First-principles data

Compound & Symmetry & Case & Theory & Remark & Result \\
\hline
Y$_3$ZrIr$_8$ & Cm & Hf substitutional on Y (Hf$_{\mathrm{Y}}$) (next to 12 Ir, 1 Y and 3 Zr), 1 of 9 replaced & r²SCAN & doubtful: this method may have relaxed the cell to another structure than the given one & DOS within ~0.4 eV of E$_F$ 0.694 states/eV per atom \\
L12 NbIr$_3$ & - & Zn substitutional on Ir (Zn$_{\mathrm{Ir}}$), 1 of 24 replaced & GGA-PBEsol & doubtful & substitutional energy 1.00 eV \\
Ta$_2$NbMoSe$_8$ & Imm2 & neutral Ta interstitial (Ta$_{\mathrm{i}}$), 24-atom host supercell & r2SCAN+rVV10 & doubtful: the cells may differ in a second way, such as a distortion that only some of them made, so their differences needn't come from the stated change & maximum change in position of a host atom 3.246 angstrom \\
Ga$_2$Al$_2$P$_3$As & Cmm2 & - & BLYP+D3(BJ) & - & mean atomic volume 21.1 Å3/atom \\